Simulation summary

| Formula | Symmetry | Case | Functional | Remark | Result |
|---|---|---|---|---|---|
| ScIn2O2 | R-3m | (0001) surface | r²SCAN | on the second side of (0001), next to In | barrier to splitting gaseous H2 in r2SCAN 1.29 eV; energy of H2's fragments side by side in r2SCAN 0.80 eV; transition-state energy for splitting H2 in r2SCAN 1.29 eV |
| Y3NbO7 | C2221 | (101) surface | r²SCAN | on (101), next to Nb and O | barrier to splitting gaseous H2 in r2SCAN 0.86 eV; barrier to splitting adsorbed H2 in r2SCAN 0.98 eV; transition-state energy for splitting H2 in r2SCAN 0.86 eV |
| Mg₃N₂(111) surface | Ia3̄, #206 | - | r²SCAN | on (111), next to Mg and N | barrier to splitting gaseous H2 in r2SCAN 0.15 eV; barrier to splitting adsorbed H2 in r2SCAN 0.22 eV; transition-state energy for splitting H2 in r2SCAN 0.15 eV; energy of H2's fragments side by side in r2SCAN -1.10 eV |
| GaAuTe₂(010) surface | Pmc2₁, #26 | - | r²SCAN | on (010), next to Au | barrier to splitting gaseous H2 in r2SCAN 0.94 eV; transition-state energy for splitting H2 in r2SCAN 0.94 eV; energy of H2's fragments side by side in r2SCAN 0.78 eV |
| CoP(011) surface | Pnma, #62 | - | r²SCAN | on (011), next to Co | barrier to splitting gaseous H2 in r2SCAN 0.46 eV; transition-state energy for splitting H2 in r2SCAN 0.46 eV; energy of H2's fragments side by side in r2SCAN 0.46 eV |
| hexagonal La₂O₃(011̄1) surface | - | - | r²SCAN | on (01−11), next to La and O | barrier to splitting gaseous H2 in r2SCAN 0.08 eV; barrier to splitting adsorbed H2 in r2SCAN 0.17 eV; transition-state energy for splitting H2 in r2SCAN 0.08 eV; energy of H2's fragments side by side in r2SCAN -0.11 eV |
| Al₆C₃N₂(0001) surface | R3̄m, #166 | - | r²SCAN | on (0001), next to Al and C | barrier to splitting gaseous H2 in r2SCAN 0.83 eV; energy of H2's fragments side by side in r2SCAN 0.35 eV; transition-state energy for splitting H2 in r2SCAN 0.83 eV |
| Chevrel-phase Mo₆US₈(112̄0) surface | - | - | r²SCAN | on (11−20), next to S and U | barrier to splitting gaseous H2 in r2SCAN 1.4 eV; barrier to splitting adsorbed H2 in r2SCAN 1.75 eV; transition-state energy for splitting H2 in r2SCAN 1.40 eV; energy of H2's fragments side by side in r2SCAN 1.31 eV |
| ZrSiSb | P4/nmm | (001) surface | r²SCAN | on (001), next to Sb | barrier to splitting gaseous H2 in r2SCAN 0.93 eV; transition-state energy for splitting H2 in r2SCAN 0.93 eV; energy of H2's fragments side by side in r2SCAN -0.09 eV |
| AlIn₂Rh₃(001) surface | P2/m, #10 | - | r²SCAN | on (001), nearest to Rh | barrier to splitting gaseous H2 in r2SCAN 0.14 eV |
| NiBa₄O₅(001) surface | Immm, #71 | - | r²SCAN | on (001), next to Ba and O | barrier to splitting gaseous H2 in r2SCAN 0.05 eV; barrier to splitting adsorbed H2 in r2SCAN 0.15 eV; transition-state energy for splitting H2 in r2SCAN 0.05 eV; energy of H2's fragments side by side in r2SCAN -0.02 eV |
| Hg₆Zr₆C₅(0001) surface | P3̄m1, #164 | - | r²SCAN | on (0001), next to Hg | barrier to splitting gaseous H2 in r2SCAN 1.82 eV; energy of H2's fragments side by side in r2SCAN 1.44 eV; transition-state energy for splitting H2 in r2SCAN 1.82 eV |
| TiZr₂Si₄SbSe(001) surface | Amm2, #38 | - | r²SCAN | on the first side of (001), next to Se and Zr | barrier to splitting gaseous H2 in r2SCAN 2.05 eV; transition-state energy for splitting H2 in r2SCAN 2.05 eV; energy of H2's fragments side by side in r2SCAN 1.77 eV |
| Sn₄Cu₄La₃(110) surface | Immm, #71 | - | r²SCAN | on (110), next to La and Sn | barrier to splitting gaseous H2 in r2SCAN 0.31 eV; barrier to splitting adsorbed H2 in r2SCAN 0.46 eV; transition-state energy for splitting H2 in r2SCAN 0.31 eV; energy of H2's fragments side by side in r2SCAN 0.01 eV |
| cubic perovskite ZrBaO₃(110) surface | - | - | r²SCAN | on (110), nearest to O | barrier to splitting gaseous H2 in r2SCAN 0.08 eV; barrier to splitting adsorbed H2 in r2SCAN 0.24 eV; transition-state energy for splitting H2 in r2SCAN 0.08 eV |
| Y4Mg4ON2Se5BrF | P-1 | (20-3) surface | r²SCAN | on (20−3), next to N and Y | barrier to splitting gaseous H2 in r2SCAN 0.11 eV; barrier to splitting adsorbed H2 in r2SCAN 0.24 eV; transition-state energy for splitting H2 in r2SCAN 0.11 eV; energy of H2's fragments side by side in r2SCAN -0.97 eV |